Computed values

compound & case & functional & remark & result \\
\hline
a free-standing (101) film of 6 cation layers cut from tetragonal (P42/nmc) Hf0.5Zr0.5O2 & indexed on a 3.6 × 3.6 × 5.2 Å cell, Hf and Zr in alternate planes, bare, doped with 1 Ca for Hf and 1 O vacancy per 45 Å² cell, dopants in the second cation layer & PBEsol on r²SCAN+rVV10 geometries & not checked against measurements; the doped film is only metastable & solution energy per calcium atom from rock-salt CaO, releasing monoclinic HfO$_{2}$ -0.925 eV per Ca; doping-induced change in the vacuum level difference (dopant-side surface minus opposite surface) -0.85 eV \\
freestanding ZrO$_{2}$ membrane with (001) faces and 6 cation layers, derived from the monoclinic P21/c polymorph & 2×1 cell, bare, 1 Ca_Zr + 1 V_O per 54 Å² cell, dopants in the second cation layer & r²SCAN+rVV10 & not checked against measurements; includes a move of the O vacancy to the surface & solution energy per calcium atom from rock-salt CaO, releasing monoclinic ZrO$_{2}$ 0.389 eV per Ca; doping-induced change in the vacuum level difference (dopant-side surface minus opposite surface) -1.16 eV \\